r²SCAN predicts that an O atom (bonded to 2 In and 2 Ga; 3.07 Å from the defect) at an O vacancy (charge 0; the missing O was bonded to 4 In; nearest metals In at 1.8 Å, In at 2.1 Å, In at 2.3 Å, In at 2.7 Å and Ga at 3.7 Å) in amorphous indium-gallium oxide (2:1 In:Ga) (remark: such values missed their lab check; a learned potential made the glass) has a ¹⁷O C_Q of 3.19 MHz and a quadrupole asymmetry parameter η of 0.84.
r²SCAN predicts that an O atom (bonded to 2 In and 1 Ga at 1.95 to 2.23 Å) in amorphous indium-gallium oxide (1:2 In:Ga) (pristine, quenched model 5) (remark: such values missed their lab check; a learned potential made the glass) has a ¹⁷O C_Q of 3.81 MHz and a quadrupole asymmetry parameter η of 0.62.
LAK on r2SCAN geometries predicts that an O atom (bonded to 2 In, 1 Ga and 1 Zn; 3.66 Å from the defect) at an O vacancy with two H 2.1 and 4.1 Å away (charge +2; as one H on metal and a hydroxyl; the missing O was bonded to 1 In and 2 Ga; the metals nearest to the vacant site are Ga at 2.4 Å, In at 2.5 Å, Ga at 2.6 Å, In at 3.2 Å and In at 3.3 Å) in amorphous In-Ga-Zn-O (In:Ga:Zn = 3:2:1) (remark: such values missed their lab check; a learned potential made the glass) has a ¹⁷O C_Q of 2.73 MHz.
HSE06 on r2SCAN geometries predicts that an O atom (bonded to 1 In and 2 Ga; 3.40 Å from the defect) at an O vacancy holding two H (charge +2; as one H on metal and a hydroxyl; the missing O was bonded to 3 Ga; nearest metals Ga at 1.9 Å, Ga at 2.0 Å, Ga at 2.4 Å, In at 3.3 Å and Ga at 3.3 Å) in amorphous indium-gallium oxide (1:1 In:Ga) (remark: such values missed their lab check; a learned potential made the glass) has a ¹⁷O C_Q of 5.51 MHz.
LAK on r2SCAN geometries predicts that an O atom (bonded to 3 In and 1 Zn; 2.80 Å from the defect) at an O vacancy holding one H (charge +1; as H on metal; the missing O was bonded to 2 In and 2 Zn; nearest metals Zn at 1.8 Å, Zn at 2.0 Å, In at 2.1 Å, In at 3.0 Å and In at 3.7 Å) in amorphous indium-zinc oxide (2:1 In:Zn) (remark: such values missed their lab check; a learned potential made the glass; includes a lasting rearrangement of the glass; the sign means little, as η is near 1) has a ¹⁷O C_Q of -2.66 MHz.
LAK on r2SCAN geometries predicts that an O atom (bonded to 2 Ga and 1 Zn; 3.43 Å from the defect) at an O vacancy (charge +2; the missing O was bonded to 3 Ga; nearest metals Ga at 2.3 Å, Ga at 2.3 Å, Ga at 2.9 Å, Ga at 3.0 Å and Zn at 3.3 Å) in amorphous gallium-zinc oxide (5:1 Ga:Zn) (remark: such values missed their lab check; a learned potential made the glass; includes a lasting rearrangement of the glass) has a ¹⁷O C_Q of 5.74 MHz.
LAK on r2SCAN geometries predicts that an O atom (neighbours Ga at 1.84 Å (which has 4 O), In at 2.11 Å (5 O), In at 2.17 Å (5 O); 2.37 Å from the defect) at an O vacancy holding one H (charge +1; as H on metal; the missing O was bonded to 1 In, 1 Ga and 2 Zn; nearest metals Zn at 1.8 Å, Zn at 1.9 Å, In at 2.2 Å, Ga at 2.3 Å and Zn at 3.4 Å) in amorphous In-Ga-Zn oxide (In:Ga:Zn = 2:1:3) (remark: such values missed their lab check; a learned potential made the glass; the sign means little, as η is near 1) has a ¹⁷O C_Q of 2.54 MHz and a quadrupole asymmetry parameter η of 0.97.
HSE06 on r2SCAN geometries predicts that an O atom (bonded to 2 Ga and 1 Zn; 3.78 Å from the defect) at interstitial H (charge -1; as H on metal; nearest metals Ga at 1.5 Å, Ga at 3.3 Å, Zn at 3.3 Å, Ga at 3.3 Å and Ga at 3.4 Å) in amorphous Ga-Zn oxide (Ga:Zn = 2:1) (remark: such values missed their lab check; a learned potential made the glass; usually not the lowest form at this charge; includes a lasting rearrangement of the glass) has a ¹⁷O C_Q of 4.75 MHz.
r²SCAN gives an O atom (bonded to 3 In and 1 Ga; 3.05 Å from the defect) at an O vacancy with one H 2.7 Å away (charge -1; as H on metal; the missing O was bonded to 1 In and 3 Zn; the metals nearest to the vacant site are In at 1.4 Å, Zn at 2.2 Å, Zn at 2.4 Å, Zn at 3.0 Å and In at 3.2 Å) in InGaZnO4 with an amorphous structure (remark: such values missed their lab check; a learned potential made the glass; metals trap two of the electrons, and in HSE06 such forms are almost never as stable as charge +1; includes a lasting rearrangement of the glass) a ¹⁷O C_Q of -2.66 MHz and a quadrupole asymmetry parameter η of 0.08.
r²SCAN predicts that an O atom (bonded to 1 Ga and 3 Zn; 3.72 Å from the defect) at an O vacancy (charge +2; the missing O was bonded to 3 Zn; nearest metals Zn at 1.8 Å, Zn at 1.9 Å, Ga at 3.0 Å, Ga at 3.1 Å and Ga at 3.2 Å) in amorphous gallium-zinc oxide (1:2 Ga:Zn) (remark: such values missed their lab check; a learned potential made the glass; includes a lasting rearrangement of the glass) has a ¹⁷O C_Q of -2.81 MHz and a quadrupole asymmetry parameter η of 0.71.
HSE06 on r2SCAN geometries predicts that an O atom (of a hydroxyl; neighbours Ga at 1.85 Å (which has 4 O), In at 2.12 Å (6 O); H at 1.019 Å; 1.02 Å from the defect) at interstitial H (charge +1; as a hydroxyl; nearest metals Ga at 2.4 Å, Ga at 2.5 Å, In at 2.5 Å, Ga at 2.7 Å and Ga at 3.3 Å) in amorphous indium-gallium oxide (1:5 In:Ga) (remark: such values missed their lab check; a learned potential made the glass) has a ¹⁷O C_Q of 6.50 MHz and a quadrupole asymmetry parameter η of 0.29.
LAK on r2SCAN geometries predicts that an O atom (bonded to 1 In and 3 Zn; 2.51 Å from the defect) at an O vacancy with one H 2.5 Å away (charge -1; as H on metal; the missing O was bonded to 2 In and 2 Zn; the metals nearest to the vacant site are In at 1.6 Å, In at 1.9 Å, In at 2.5 Å, Zn at 2.5 Å and Zn at 2.8 Å) in amorphous In-Ga-Zn-O (In:Ga:Zn = 5:1:6) (remark: such values missed their lab check; a learned potential made the glass; it may ionize in a larger cell; metals trap two of the electrons, and in HSE06 such forms are almost never as stable as charge +1; includes a lasting rearrangement of the glass) has a ¹⁷O C_Q of 2.17 MHz.